Simulation summary

crystal	space group	case	functional	remark	theoretical VBM–CBM gap [eV]	experiment
ZnTl2Cl2	No. 139	at the lattice parameters of HgTl2Cl2	r2SCAN meta-GGA	-	2.51	-
MgTe	R3m	-0.5% biaxial strain in the (0001) plane	r2SCAN0	doubtful: the k-mesh, or the interpolation on it, may be too coarse	4.32	unstrained MgTe (phase not stated): band gap 3.6 eV
La2RuCuC	No. 123	-	DFT (PBEsol)	-	0.00	-
LaScO4	No. 8	-	LC-ωPBE+SOC	-	10.67	-